DFT results

compound & symmetry & system & theory & remark & result & expt. \\
\hline
Al$_{5}$As$_{3}$PSb & Cm, no. 8 & - & PBEsol+D3 & - & calculated band gap 0.8 eV & - \\
TiNiSi & P-62m & Ge substituting for Si (next to 3 Ni and 6 Ti), 1 in 9 & r2SCAN & - & density of states within about 0.4 eV of the Fermi level 0.601 states/eV per atom & - \\
Sc3Ru2Ga & P4/mmm & - & PET-OMAD-S (machine-learned potential) & - & bulk modulus 117 GPa & - \\
Pt$_{5}$W & Cmmm, no. 65 & - & EAM (force field) & - & lowest optical phonon at the zone centre (negative if imaginary) 77.71 cm⁻¹ & - \\
Y5Ge2O12 & C2/m & Ti substituting for Y (site 2 of 3), 1 in 10 & r2SCAN & - & lattice constant a 12.15 Å; lattice constant b 5.687 Å; lattice constant c 7.100 Å; mean distance from the doped site to its 7 nearest neighbours 2.103 Å; change in volume per atom -2.829 % & - \\
AgSnBi & F-43m & Ca substituting for Ag, 1 in 8 & PBEsol & - & density of states within about 0.4 eV of the Fermi level 0.390 states/eV per atom & - \\
BiBrSe & P6$_{3}$mc, no. 186 & two-dimensional crystal, 3 monolayers & HSE06+D3 & - & cleavage energy 0.2 J/m² & - \\
Ga$_{2}$Pt$_{2}$ScZn$_{2}$ & R$\bar{3}$m, no. 166 & $\mathrm{Ga_{Pt}}^{0}$, supercell size: 28 atoms & HISS & - & density of states within about 0.4 eV of the Fermi level 0.299 states/eV per atom & - \\
SiZr$_{2}$ & P$\bar{6}$2m, no. 189 & (10$\bar{1}$0) surface plane, film thickness 12.7 Å & HSEsol & - & density of states within about 0.2 eV of the Fermi level 0.584 states/eV per atom & - \\
N$_{2}$SiZn & R3m, no. 160 & - & PBEsol+D3(BJ) & - & calculated widest gap near the Fermi level 0.839 eV; calculated gap between filled and empty levels 0.839 eV & - \\
BrClI$_{2}$Zr & C2, no. 5 & - & rev-vdW-DF2 & - & calculated band gap 1.9 eV & - \\
Ba2Zr6O13 & C2/m & neutral Li interstitial, 42-atom cell & HSE06 & - & density of states within about 0.4 eV of the Fermi level 0.122 states/eV per atom & - \\
F$_{2}$Li$_{5}$NaTe$_{2}$ & I4/mmm, no. 139 & - & PBEsol & - & transverse speed of sound in a polycrystal 2.755 km/s; elastic Debye temperature 363.2 K & - \\
C$_{2}$LiLuO$_{6}$ & R$\bar{3}$, no. 148 & $\mathrm{Ti_{Lu}}$, substituted fraction x = 1/4 & HSE12 & doubtful & calculated widest gap near the Fermi level 4.069 eV & - \\
U3Ga5 & Cmmm & Ge substituting for Ga (site 2 of 3), 10% Ge & BEEF-vdW & - & density of states within about 0.4 eV of the Fermi level 1.408 states/eV per atom; spin polarisation near the Fermi level 39.35 %; net spin moment of the cell 14.57 μB; largest spin moment on one atom 2.406 μB & - \\
Ba$_{3}$O$_{8}$Sr$_{3}$Zr & C2/m, no. 12 & - & PBEsol & - & energy of formation -2.9 eV per atom & - \\
Cu$_{4}$GdYb & I$\bar{4}$m2, no. 119 & - & PBEsol+SOC & 4f levels left out & calculated band gap 0.0 eV & - \\
PbO & I4/m & Cu substituting for Pb, 1 in 12 & RS-DDH & doubtful & calculated widest gap near the Fermi level 2.298 eV & undoped PbO (phase not stated): band gap = 2.8 eV \\
SrNi2Al9 & P6/mmm & neutral Ni vacancy, 24-atom cell & rMGGAC & - & density of states within about 0.4 eV of the Fermi level 0.294 states/eV per atom & - \\
TaN & I41md & - & HSE06 & - & lattice constant a 2.892 Å; lattice constant c 10.21 Å; density 15.16 g/cm³; mean distance to the nearest neighbour 2.208 Å; shortest distance between two atoms 2.208 Å & TaN (hexagonal): density = 13.7 g/cm³ (298 K) \\
Al$_{10}$Mn$_{3}$ & P6$_{3}$/mmc, no. 194 & $\mathrm{As_{Al}}$ (12-fold site), substituted fraction x = 1/20 & r2SCAN & - & density of states within about 0.4 eV of the Fermi level 0.382 states/eV per atom; spin polarisation near the Fermi level -15.20 %; net spin moment of the cell 11.02 μB; largest spin moment on one atom 2.098 μB & - \\
Ni2AlO4 & I41/amd & Zn substituting for Al, 1 in 4 & PBEsol & - & substitution energy 3.4 eV & - \\
Y5SbSe4 & C2/m & Cl substituting for Se (site 2 of 2), 1 in 20 & SevenNet-l3i5 (machine-learned potential) & - & substitution energy 1.0 eV & - \\
As$_{2}$MnSc$_{3}$Zr$_{3}$ & P31m, no. 157 & - & HSE12s & - & density of states within about 0.4 eV of the Fermi level 0.941 states/eV per atom & - \\